* Ba12Rh2Au5 (C2/m): r2SCAN mean Bader basin volume (Ba) 40.0 Å³, mean Bader basin volume (Rh) 41.0 Å³, mean Bader basin volume (Au) 52.8 Å³
* KLiPu2O4 (Cmcm): r²SCAN+U mean Bader charge (K) 0.83 e, mean Bader charge (Li) 0.88 e, mean Bader charge (Pu) 1.99 e, mean Bader charge (O) -1.42 e